Simulation summary

| crystal | symmetry | functional | remark | result |
|---|---|---|---|---|
| orthorhombic GeLaPt2Si | Pmm2, No. 25 | DFT (PBE) | - | density of electronic states g(E) within roughly 0.2 eV on either side of the Fermi level 0.531 states/eV per atom |
| trigonal Ga4NP3 | P3m1, No. 156 | r2SCAN meta-GGA | doubtful: it includes the strain energy of another functional's geometry | mixing energy relative to GaN and GaP in the P63mc structure 195.4 meV/atom |